Simulation summary

m-HfO2, interstitial B (B_i), μ_tot(q = +2) = 1 μB, μ_tot(q = +1) = 0 μB, q = +1 in a metastable atomic configuration by r2SCAN (remark: one charge is never the lowest (negative U); such values missed their lab check) -> E(q = +2, R_eq of q = +1) − E(q = +2, R_eq of q = +2) 1.47 eV, Huang–Rhys factor for lattice relaxation after the charge-state change +1 → +2, evaluated in charge state +2 42, effective vibrational energy ħΩ of the charge +2 state along the +2/+1 configuration coordinate 31 meV, E(q = +1, R_eq of q = +2) − E(q = +1, R_eq of q = +1) 1.30 eV, Huang–Rhys factor for lattice relaxation after the charge-state change +2 → +1, evaluated in charge state +1 34, effective vibrational energy ħΩ of the charge +1 state along the +2/+1 configuration coordinate 33 meV
zinc-blende Si0.5Ge0.5, vacancy-Ga pair (VSi–GaSi), ordered compound, not a random alloy, M_tot(q = -1) = 0 μB, M_tot(q = -2) = 1 μB by HISS (remark: the same atoms are lower as another defect; the spin is unsure; a lower electronic state was found; the pair isn't bound at some charges; such values missed their lab check) -> E(q = -1, R_eq of q = -2) − E(q = -1, R_eq of q = -1) 0.13 eV, Huang–Rhys factor for lattice relaxation after the charge-state change -2 → -1, evaluated in charge state -1 9.9, effective vibrational energy ħΩ of the charge -1 state along the -1/-2 configuration coordinate 13 meV, E(q = -2, R_eq of q = -1) − E(q = -2, R_eq of q = -2) 0.14 eV, Huang–Rhys factor for lattice relaxation after the charge-state change -1 → -2, evaluated in charge state -2 10, effective vibrational energy ħΩ of the charge -2 state along the -1/-2 configuration coordinate 14 meV
monoclinic InGaZnO4 (indium gallium zinc oxide) [#10], substitutional Se impurity at the O site (SeO), cation-ordered structure, O site coordinated by 1 Ga + 3 In, average distance 2.15 Å, total magnetic moment 1 μB for q = +1 and 0 μB for q = 0, metastable configuration for q = +1 by r2SCAN (remark: one charge is never the lowest (negative U); from an extrapolated curve; such values missed their lab check) -> E(q = +1, R_eq of q = 0) − E(q = +1, R_eq of q = +1) 0.52 eV, Huang–Rhys factor for lattice relaxation after the charge-state change 0 → +1, evaluated in charge state +1 17
hexagonal GaN, interstitial W (W_i), μ_tot(q = +6) = 0 μB, μ_tot(q = +5) = 1 μB, q = +5 in a metastable atomic configuration by HISS (remark: the same atoms are lower as another defect; an unsure charge correction; such values missed their lab check) -> E(q = +6, R_eq of q = +5) − E(q = +6, R_eq of q = +6) 0.81 eV, Huang–Rhys factor for lattice relaxation after the charge-state change +5 → +6, evaluated in charge state +6 18, effective vibrational energy ħΩ of the charge +6 state along the +6/+5 configuration coordinate 41 meV, E(q = +5, R_eq of q = +6) − E(q = +5, R_eq of q = +5) 0.78 eV, Huang–Rhys factor for lattice relaxation after the charge-state change +6 → +5, evaluated in charge state +5 18, effective vibrational energy ħΩ of the charge +5 state along the +6/+5 configuration coordinate 39 meV
beta-Si3N4, substitutional P impurity at the Si site (PSi), spin-polarized, total moment 0 μB at charge state +1 and 1 μB at charge state 0 by r2SCAN (remark: one charge is never the lowest (negative U); such values missed their lab check) -> E(q = +1, R_eq of q = 0) − E(q = +1, R_eq of q = +1) 1.95 eV, Huang–Rhys factor for lattice relaxation after the charge-state change 0 → +1, evaluated in charge state +1 30, effective vibrational energy ħΩ of the charge +1 state along the +1/0 configuration coordinate 61 meV, effective vibrational energy ħΩ of the charge 0 state along the +1/0 configuration coordinate 54 meV, full width at half maximum of the emission band at 0 K for hole capture at charge 0 0.86 eV
4H-SiC, H-P pair (H_i–P_Si), Si(h) site, total magnetization 1 μ_B (q = +1) and 0 μ_B (q = 0), metastable structure at q = +1 by r2SCAN (remark: one charge is never the lowest (negative U); such values missed their lab check) -> E(q = +1, R_eq of q = 0) − E(q = +1, R_eq of q = +1) 0.60 eV, Huang–Rhys factor for lattice relaxation after the charge-state change 0 → +1, evaluated in charge state +1 9.8, effective vibrational energy ħΩ of the charge +1 state along the +1/0 configuration coordinate 56 meV, E(q = 0, R_eq of q = +1) − E(q = 0, R_eq of q = 0) 0.72 eV, Huang–Rhys factor for lattice relaxation after the charge-state change +1 → 0, evaluated in charge state 0 9.8, effective vibrational energy ħΩ of the charge 0 state along the +1/0 configuration coordinate 70 meV
diamond-cubic Ge, substitutional Se impurity (SeGe), spin-polarized, total moment 0 μB at charge state +2 and 1 μB at charge state +1 by HISS (remark: such values missed their lab check) -> E(q = +2, R_eq of q = +1) − E(q = +2, R_eq of q = +2) 0.03 eV, Huang–Rhys factor for lattice relaxation after the charge-state change +1 → +2, evaluated in charge state +2 1.3, effective vibrational energy ħΩ of the charge +2 state along the +2/+1 configuration coordinate 21 meV, E(q = +1, R_eq of q = +2) − E(q = +1, R_eq of q = +1) 0.03 eV, Huang–Rhys factor for lattice relaxation after the charge-state change +2 → +1, evaluated in charge state +1 1.3, effective vibrational energy ħΩ of the charge +1 state along the +2/+1 configuration coordinate 21 meV
diamond cubic Si [#227], H-Fe pair (H_i–Fe_i), μ_tot(q = +1) = 2 μB, μ_tot(q = 0) = 3 μB, q = 0 in a metastable atomic configuration by HSE06 (remark: such values missed their lab check) -> E(q = +1, R_eq of q = 0) − E(q = +1, R_eq of q = +1) 0.51 eV